First-principles data

formula & method & remark & segregation energy referenced to the identical defect in bulk RuAl (negative values favor segregation) [eV] \\
\hline
diffusion of the Ru self-interstitial along the Σ9 (221)[1-10] symmetric tilt grain boundary in CsCl-type RuAl & RPBE & not checked against measurements & -3.88 \\